Simulation summary

Q: What does PBEsol give for TaCo$_3$ in P6$_3$/mmc, #194?
A: The bulk modulus B is 276 GPa.